Simulation summary

r²SCAN+rVV10, with independent particles gives BiSnAl (space group No. 107) a film's extinction coefficient k at 193 nm of 2.19, a film's refractive index n at 193 nm of 0.37 and a thickness for an optical density of 3 at 193 nm of 54 nm. r²SCAN, with independent particles predicts that La6Mg23P (space group Fm-3m) has a film's extinction coefficient k at 193 nm of 1.56 and a film's refractive index n at 193 nm of 0.40. r²SCAN+U with the gap of HSE06, with independent particles gives NiSeO4 (space group No. 63) a film's extinction coefficient k at 193 nm of 0.58 and a film's refractive index n at 193 nm of 2.28. r²SCAN, with independent particles predicts that BiNiSe (space group P213) has a film's extinction coefficient k at 193 nm of 1.99, a film's refractive index n at 193 nm of 1.57 and a thickness for an optical density of 3 at 193 nm of 54 nm. r²SCAN, with independent particles predicts that Co3Fe2Si (space group No. 65) has a film's extinction coefficient k at 193 nm of 1.72, a film's refractive index n at 193 nm of 1.88 and a thickness for an optical density of 3 at 193 nm of 62 nm. r²SCAN, with independent particles gives Ru2HfSc (space group No. 225) a film's extinction coefficient k at 193 nm of 3.08, a film's refractive index n at 193 nm of 1.54 and a thickness for an optical density of 3 at 193 nm of 35 nm. r²SCAN, with independent particles predicts that Fe7Ta6 mu phase has a film's extinction coefficient k at 193 nm of 2.43 and a film's refractive index n at 193 nm of 1.47. r²SCAN, with independent particles gives InMn2Ti3 (space group No. 123) a film's extinction coefficient k at 193 nm of 2.32, a film's refractive index n at 193 nm of 1.12 and a thickness for an optical density of 3 at 193 nm of 48 nm.